Simulation summary

We ran DFT-r2SCAN on the (001) facet of CuPd6Sn2 (space group P4_2/mnm) and found that its surface energy γ is 1.39 J/m².
When the (110) facet of GaTiZn2 (space group P4/mmm) is calculated with DFT-r2SCAN, the surface energy γ is 1.74 J/m².
We ran DFT-r2SCAN on the (21-31) facet of Ga3Ge2O14Sr3Ta (space group P321) and found that its surface energy γ is 1.22 J/m².
We ran DFT-r2SCAN on the (110) facet of Cs12Hg11PbSb12Se36 (space group Cm) (remark: perhaps lowered by a distortion) and found that its surface energy γ is 0.19 J/m².
We ran DFT-r2SCAN on the (100) surface of Cs3W2N5 (space group I41) (remark: may be polar) and found that its surface energy γ is 0.76 J/m².
We ran r2SCAN+rVV10 on the (110) facet of W and found that its surface energy γ is 3.92 J/m². As measured, W (bcc, Im-3m) has a mean surface energy of 2.8 J/m².
When the (100) facet of As4GeSiZn2 (space group I-4) is calculated with r2SCAN+rVV10, the surface energy γ is 0.99 J/m².
We ran DFT-r2SCAN on the (001) facet of Ga6Hf3V2 (space group Pmmn) and found that its surface energy γ is 1.80 J/m².
When the (110) facet of Mn2O4Sc (space group Imma) is calculated with DFT-r2SCAN, the surface energy γ is 0.94 J/m².
We ran DFT-r2SCAN on the (001) facet of AgInMg2Se4 (space group Cm) and found that its surface energy γ is 0.42 J/m².
When the (100) facet of Pd8Te (space group I4/mmm) is calculated with DFT-r2SCAN, the surface energy γ is 1.35 J/m².
We ran DFT-r2SCAN on the (001) facet of Bi31MnO32Se16 (space group P4mm) and found that its surface energy γ is 0.50 J/m².
We ran DFT-r2SCAN on the (20-1) facet of FeS8Ti4 (space group C2/m) and found that its surface energy γ is 0.37 J/m².
When the (01-13) facet of Nb2Ta4W3 (space group P-3m1) is calculated with DFT-r2SCAN, the surface energy γ is 2.77 J/m².
We ran RPBE on the (1-10) facet of B2Pd13 (space group P-1) and found that its surface energy γ is 1.23 J/m².
When the (20-21) facet of MgPdY (space group P-62m) is calculated with DFT-r2SCAN, the surface energy γ is 1.13 J/m².
When the (11-24) facet of BBaF2GaO3 (space group P6_3/m) is calculated with r2SCAN+rVV10, the surface energy γ is 1.08 J/m².
We ran DFT-r2SCAN on the (012) facet of Cu3Mg (space group Pmmn) and found that its surface energy γ is 1.32 J/m².
When the (321) surface of VMo4Si3 (space group I4/mcm) is calculated with DFT-r2SCAN, the surface energy γ is 2.59 J/m².
When the (041) facet of Hf3NZr6 (space group Cmc2_1) is calculated with DFT-r2SCAN, the surface energy γ is 1.97 J/m².
When the (100) surface of Li2ZnF4 (space group C2/m) is calculated with DFT-r2SCAN, the surface energy γ is 0.28 J/m².
We ran DFT-r2SCAN on the (010) facet of MnNi5 (space group Cmmm) and found that its surface energy γ is 2.54 J/m².
We ran DFT-r2SCAN on the (103) surface of V5Si3 (space group I4/mcm) and found that its surface energy γ is 2.77 J/m².
When the (001) surface of InSbTe3 (space group P21/m) is calculated with r2SCAN+rVV10, the surface energy γ is 0.16 J/m².
When the (1-13) facet of Nb2O11Sr6 (space group P1) is calculated with DFT-r2SCAN, the surface energy γ is 1.04 J/m².
We ran DFT-r2SCAN on the (021) surface of Al5O6(BO3) (space group Cmc21) (remark: may be polar) and found that its surface energy γ is 1.44 J/m².
When the (111) facet of C15 Ir2Sr is calculated with DFT-r2SCAN, the surface energy γ is 1.27 J/m².
We ran r2SCAN+rVV10 on the (101) surface of orthorhombic SrSnO3 (space group Pnma) and found that its surface energy γ is 1.53 J/m².
We ran DFT-r2SCAN on the (100) surface of Sc2Au (space group Pnma) and found that its surface energy γ is 1.47 J/m².
We ran DFT-r2SCAN on the (10-12) facet of CuGeHo (space group P6_3mc) and found that its surface energy γ is 1.37 J/m².
We ran DFT-r2SCAN on the (100) facet of HfSeSn (space group P4/nmm) and found that its surface energy γ is 0.47 J/m².
When the (10-11) facet of CaGa2P2 (space group P6_3/mmc) is calculated with DFT-r2SCAN (remark: may be polar), the surface energy γ is 0.95 J/m².